First-principles data

Task: estimate the LAK on r²SCAN geometries result for an In atom (bonded to 5 O; to 6 O without the defect; 2.05 Å from the defect) at an O vacancy (charge +2; the missing O was bonded to 2 In and 2 Zn; nearest metals In at 2.0 Å, Zn at 2.2 Å, Zn at 2.3 Å, Ga at 3.4 Å and Ga at 3.8 Å) in amorphous InGaZnO4 of low density (5.24 g/cm³) (remark: such values missed their lab check, which had only other elements; a learned potential made the glass; includes a lasting rearrangement of the glass).
Answer: quadrupole coupling C_Q of ¹¹⁵In 307 MHz

Task: estimate the LAK on r²SCAN geometries result for an In atom (neighbours O at 2.03, 2.15, 2.16, 2.31 and 2.36 Å; H at 1.82 Å; nearest metal Zn at 2.98 Å; 1.82 Å from the defect) at interstitial H (charge -1; as H on metal; nearest metals In at 1.8 Å, In at 2.6 Å, In at 2.7 Å, In at 3.0 Å and In at 3.1 Å) in amorphous In-Zn oxide (In:Zn = 5:1) (remark: such values missed their lab check, which had only other elements; a learned potential made the glass; usually not the lowest form at this charge).
Answer: quadrupole coupling C_Q of ¹¹⁵In 216 MHz and field-gradient asymmetry η 0.63

Q: What does r2SCAN give for an In atom (bonded to 6 O; 3.49 Å from the defect) at interstitial H (charge -1; as H on metal; nearest metals In at 1.9 Å, In at 2.0 Å, Ga at 2.8 Å, Ga at 3.0 Å and In at 3.5 Å) in In-Ga-Zn oxide (amorphous, 3:2:1 metal atomic ratio) (remark: such values missed their lab check, which had only other elements; a learned potential made the glass; the structure isn't a minimum in HSE06; usually not the lowest form at this charge)?
A: The quadrupole coupling C_Q of ¹¹⁵In is 136 MHz and the field-gradient asymmetry η is 0.49.

Q: What does r2SCAN give for an In atom (bonded to 5 O; 3.97 Å from the defect) at an O vacancy holding two H (charge +2; as one H on metal and a hydroxyl; the missing O was bonded to 2 In, 1 Ga and 1 Zn; nearest metals In at 2.0 Å, In at 2.2 Å, Ga at 2.2 Å, Zn at 2.9 Å and Ga at 3.4 Å) in In-Ga-Zn oxide (amorphous, 3:1:2 metal atomic ratio) (remark: such values missed their lab check, which had only other elements; a learned potential made the glass)?
A: The quadrupole coupling C_Q of ¹¹⁵In is -221 MHz and the field-gradient asymmetry η is 0.40.